Simulation summary

Sc₂ZnAl₃ (#194) by DFT (r2SCAN) => interband part of Im ε(ω) at a photon energy of 3 eV 15, interband part of Im ε(ω) at a photon energy of 5 eV 10
Zr₂Ni₄AlSb (#164) by DFT (r2SCAN) => interband part of Im ε(ω) at a photon energy of 3 eV 17, interband part of Im ε(ω) at a photon energy of 5 eV 11